a learned potential, which relaxed it where DFT didn't gives CsGe₂O₃F₃ (space group F4̄3m, No. 216) a MLIP equilibrium volume V0 of 13.06 Å^3/atom, a formation energy after relaxation with a machine-learned potential only of -2.360 eV/atom and a MLIP E_hull (MLIP-relaxed structure) of 157 meV atom⁻¹.

the learned potential PET-MAD, at its own relaxed structure and not DFT's predicts that Li2CaTiO4 (space group I-42m) has a MLIP equilibrium volume V0 of 11.11 Å^3/atom, a formation energy after relaxation with a machine-learned potential only of -2.949 eV/atom and a MLIP E_hull (MLIP-relaxed structure) of 25 meV atom⁻¹.

a learned potential, which relaxed it where DFT didn't predicts that RhTi₄N₃ (space group P3m1, No. 156) has a MLIP equilibrium volume V0 of 10.81 Å^3/atom, a formation energy after relaxation with a machine-learned potential only of -1.487 eV/atom and a MLIP E_hull (MLIP-relaxed structure) of 58 meV atom⁻¹.

a learned potential, which relaxed it where DFT didn't gives cadmium metavanadate (space group C2/m, No. 12) a MLIP equilibrium volume V0 of 13.25 Å^3/atom, a formation energy after relaxation with a machine-learned potential only of -2.184 eV/atom and a MLIP E_hull (MLIP-relaxed structure) of -15 meV atom⁻¹.

a learned potential, which relaxed it where DFT didn't predicts that ZrOsZn (space group Cmcm) has a MLIP equilibrium volume V0 of 16.92 Å^3/atom, a formation energy after relaxation with a machine-learned potential only of -0.292 eV/atom and a MLIP E_hull (MLIP-relaxed structure) of 140 meV atom⁻¹.

a learned potential, which relaxed it where DFT didn't gives YRhIr₂Ga₂ (space group Cmm2, No. 35) a MLIP equilibrium volume V0 of 16.83 Å^3/atom, a formation energy after relaxation with a machine-learned potential only of -0.721 eV/atom and a MLIP E_hull (MLIP-relaxed structure) of 77 meV atom⁻¹.

a learned potential, which relaxed it where DFT didn't gives Ni₄PtGaAs (space group P4/mmm, No. 123) a MLIP equilibrium volume V0 of 12.70 Å^3/atom, a formation energy after relaxation with a machine-learned potential only of -0.398 eV/atom and a MLIP E_hull (MLIP-relaxed structure) of -1 meV atom⁻¹.

a learned potential, which relaxed it where DFT didn't gives KCoClF₃ (space group Pc, No. 7) a MLIP equilibrium volume V0 of 16.65 Å^3/atom, a formation energy after relaxation with a machine-learned potential only of -2.155 eV/atom and a MLIP E_hull (MLIP-relaxed structure) of 110 meV atom⁻¹.